Task: estimate the ωB97M-V//r2SCAN+rVV10 result for the reaction Ga(CH3)* + 2 F* → Ga vacancy + GaF2(CH3)(g) at a top Ga atom (originally bonded to 5 F) on amorphous-state GaF3 (periodic surface cell, 1.39 nm² in area) (remark: not checked against measurements; one site of one small amorphous model).
Answer: E_des of the etch product 3.14 eV